Simulation summary

crystal & symmetry & case & functional & result \\
\hline
SrIn$_{2}$GeN$_{4}$ & #121 & - & r2SCAN+rVV10 & volumetric mass density 6.38 g/cm3; energy above the lowest-energy combination of other phases 60 meV per atom; E$_{coh}$ 4.23 eV/atom \\
ScZrW$_{3}$C$_{5}$ & #31 & dilute Cu impurity & r²SCAN & Cu solution enthalpy 3.12 eV; ΔH$_{sol}$(Cu) at saturation 3.12 eV; ΔV$_{rel}$(Cu) 8.4 Å³; enthalpy of solution at saturation relative to that from the pure element 0.00 eV \\
Sr2HgTeO6 & P21/c & - & r²SCAN & net spin moment 0.00 μ_B/atom \\
Sr$_{23}$O$_{22}$(O$_{2}$)$_{2}$ & #47 & - & r²SCAN & volume per atom 17.4 Å³/atom \\